Simulation summary

tetragonal CsAuC2(110) slab (space group P4/mmm), 10.0 Å film / r2SCAN+rVV10+SOC / valence band maximum below the vacuum level: 4.40 eV
cubic PtBiAs (space group P213) / sX-LDA / calculated bandgap energy: 0.00 eV